First-principles data

Formula & System & Method & Remark & Result \\
\hline
the reaction Mo(CO)6* → Mo(CO)5* + CO* on Mo(110) & - & harmonic transition-state theory on RPBE//rev-vdW-DF2 & - & log10 of the forward rate constant in s⁻¹ at 200 °C 13.0; log10 of the forward rate constant in s⁻¹ at 300 °C 13.1; log10 of the forward rate constant in s⁻¹ at 400 °C 13.1; log10(k_rev/s⁻¹) at 300 °C, per site at unit coverages 5.2; base-10 logarithm of the reactive sticking coefficient at 300 °C 0.0 \\
Mn substituting for Mo at the (112)[1-10] symmetric tilt grain boundary in C11b MoSi2 & most stable site, one solute atom per 0.82 nm² & DFT (r2SCAN) & - & shortest Mn-Si distance from the solute 2.37 angstrom; shortest Mn-Mo distance from the solute 3.09 angstrom; net Bader charge of the Mn solute 0.20 e; magnetic moment of the Mn solute (Hirshfeld) 1.37 μB; Voronoi atomic volume of segregated Mn 13.6 Å3 \\
dissociative ionization of gas-phase Hf(SiH3)Cl3 by electron impact to give Hf(SiH3)Cl2⁺ + Cl + 2e⁻ & - & ωB97M-V//ωB97X-D3(BJ) & not checked against measurements & thermochemical threshold at 0 K 12.76 eV \\
one Cs atom on free-standing monolayer 1H-WS2 with one W vacancy & where it lands & r²SCAN+rVV10 & this method missed its lab check & atom–sheet distance, measured from the sheet's mid-plane 4.30 angstrom \\
wurtzite ZnO containing 33.3 at.% magnesium relative to total cations & (0001) film at -1% biaxial strain, one quasi-random Zn32Mg16O48 cell & DFT-PBEsol & the same calculation in r2SCAN+rVV10 missed its lab check & high-frequency relative permittivity ε∞ perpendicular to c 4.08; electronic contribution-only relative permittivity ε∞,33, 3 ∥ c 4.19 \\
clean TiN(100) & reaction [CH3O]* + Mo(NtBu)2(NMe2)2 → NMe2* + [CH3O]Mo(NtBu)2(NMe2) (Mo(NtBu)2(NMe2)2 = bis(tert-butylimido)bis(dimethylamido)molybdenum) at a full inhibitor layer of trimethoxy(propyl)silane (bound by Si(nPr)(OMe)3 → SiC5H13O2* + CH3O*; 1.7 per nm²), less one molecule per cell,, 1.78 nm² cell, gas at 10 Pa & transition-state theory on optB88-vdW//r²SCAN+rVV10 & not checked against measurements; from a constrained structure, not a true saddle; in the adsorbed product the ligand only bridges to the surface; the constraint may raise the top; the products lie above the transition state; the separated products may be too high; with estimated vibrations & log10(net TOF / s⁻¹) at 150 °C, without competing reactions -5.4; log10(net TOF / s⁻¹) at 250 °C, without competing reactions -5.8; log10(net TOF / s⁻¹) at 350 °C, without competing reactions -6.0 \\
bare surface of amorphous InGaZnO4 & reaction MoO2Cl2 → MoO2Cl* + Cl* (dissociative adsorption), 1.16 nm² cell & r²SCAN+rVV10 & one patch of a glass that a learned potential made & ZPE contribution to Ea (from the adsorbed state) -0.02 eV; ZPE contribution to the barrier height measured from the separated reactants 0.01 eV; ΔE_ZPE for reactant adsorption before reaction 0.03 eV; zero-point correction to the reaction energy (from the separated reactants to the product) 0.02 eV \\
F-43m 3C-SiC with As impurities filling 6.25% of the C sites (N_As = 3.0×10²¹ cm⁻³) & periodic array of neutral dopants, at the undoped r2SCAN lattice, no spin-orbit coupling & DFT (r2SCAN) & not checked against measurements & doped-to-undoped band velocity ratio at the Fermi surface, corrected for supercell band folding 1.02; unfolded spectral weight at the Fermi wave vector kF 82 %; projection of the band onto As atoms at the Fermi surface 4.9 %; Fermi-surface band character from the original atom on the dopant site, before substitution 1.5 % \\
the reaction NH* + O* → OH* + N* on Al-terminated θ-CuAl2(001) & - & r²SCAN+rVV10//rev-vdW-DF2 & not checked against measurements & reaction energy E_rxn, non-interacting separate adsorbates 1.29 eV \\
CH4 adsorbed on GaN(0001), with NH2 on three in four of the top Ga atoms and NH3 on the rest & coverage 0.95 per nm², intact & ωB97M-V//r²SCAN+rVV10 & not checked against measurements; the slab has an unscreened polarization field & ΔE_ads (negative means binding) -0.15 eV \\
uncovered W(110) compared with a SiOCH surrogate, methylated amorphous SiO2 carrying 2.8 Si-bound CH3 and 1.4 OH per nm² & initial uptake of bis(ethylcyclopentadienyl)ruthenium after the inhibitor butanal (100 Pa; a layer with a one-molecule gap in each cell wherever it stays), precursor at 10 Pa & transition-state theory on rev-vdW-DF2//r²SCAN+rVV10 (no better than guessing on published processes) & this method missed its lab check on sticking probabilities; first steps on ideal surfaces, not a film's selectivity; one patch of a glass that a learned potential made; the slab may have a lower form; this approach missed its lab check on selectivity; uptake on SiOCH may be too high; uptake on W(110) may be too high & log10 of the ratio of the uptake rate on W(110) to that on SiOCH at 250 °C 14.8; log10 of the ratio of the uptake rate on W(110) to that on SiOCH at 350 °C 11.7 \\
sigma-5 (310)[001] symmetric tilt grain boundary in fcc Al with O impurity & one solute atom per 1.01 nm² & DFT-PBEsol & the same calculation in r2SCAN missed its lab check & segregation energy at the most stable site, relative to an interstitial site in bulk Al (negative = favorable segregation) -0.13 eV \\
amorphous ternary oxide containing gallium and zinc in a mole ratio of 1 to 5 & O atom (bonded to 2 Ga and 1 Zn; 3.04 Å from the defect) at an O vacancy holding two H (charge 0; as two H on metals; the missing O was bonded to 2 Ga and 1 Zn; nearest metals Ga at 1.7 Å, Zn at 1.9 Å, Ga at 2.9 Å, Zn at 3.4 Å and Zn at 3.6 Å) & LAK on r²SCAN geometries & such values missed their lab check; a learned potential made the glass; includes a lasting rearrangement of the glass & electric quadrupole coupling constant C_Q of the O-17 nucleus 5.47 MHz \\
gaseous GeH2(NMe2)⁻ & singlet, anion of: (dimethylamido)dihydridogermanium & ωB97X-D3(BJ) & - & Hirshfeld atomic charge of Ge -0.23 e; lowest Hirshfeld charge on a terminal H atom bonded to the central Ge -0.17 e; highest Hirshfeld atomic charge of a terminal hydrogen bound to the central germanium -0.16 e; Hirshfeld charge of the dimethylamido group -0.44 e \\
gas-phase reaction Mo(CO)5 + Si(OH)(OSiH3)3 → MoH(OSi(OSiH3)3)(CO)5 & second reactant: a molecular model of a lone silanol; surface modeled: silica & ωB97X-D3(BJ) & the product's new H bridges the metal and a ligand's carbon & hydrogen–oxygen distance across the broken bond in the product 2.59 angstrom; MBO(H···O) for the cleaved bond in the product 0.02; newly formed Mo–H bond distance in the product 1.79 angstrom; Mo–H Mayer bond order in the product (new bond) 0.53; newly formed Mo–O bond distance in the product 2.08 angstrom; Mo–O Mayer bond order in the product (new bond) 0.58 \\
amorphous In-Ga-Zn oxide (In:Ga:Zn = 1:2:1) & Ga atom (with a share of the trapped electrons; neighbours O at 1.88, 1.90 and 1.94 Å; nearest metal Ga at 2.52 Å; 1.66 Å from the defect) at an O vacancy (charge 0; the missing O was bonded to 3 Ga; nearest metals Ga at 1.5 Å, Ga at 1.7 Å, Ga at 2.6 Å, Ga at 3.4 Å and Zn at 3.4 Å) & DFT (r2SCAN) & a learned potential made the glass & s-electron gain inside the atomic sphere vs. the same atom with no defect 0.08 \\